Formula  Space group  Functional  Calculated band gap [eV]
ordered Mg₀.₃₇₅Cd₀.₆₂₅S  R3m  r²SCAN-L  1.90